Calculated properties

[harmonic transition-state theory on r2SCAN+rVV10//rev-vdW-DF2] Si₂H₆* dissociation to 2 SiH₃* on the Si termination of Mo₃Si(110) (remark: the same calculation in rev-vdW-DF2 missed its lab check on barriers; an earlier saddle may be higher): base-10 logarithm of the per-site reverse rate constant in s⁻¹ at 300 °C and unit coverages = 3.3, log10 γ at 300 °C, γ = reaction probability per gas-surface collision = 0.0
[r2SCAN-D4/SMD//B3LYP-D4 with no outer waters] ligand exchange reaction [Ru(H₂O)₆]³⁺ + CH₃O₃S⁻ → [Ru(CH₃O₃S)(H₂O)₅]²⁺ + H₂O in water, ligand, in any protonation state: methanesulfonate (remark: the same calculation in ωB97M-V/SMD missed its lab check; the method's mean absolute error on like measurements is 8.8 log units): log K for binding at 25 °C = 7.6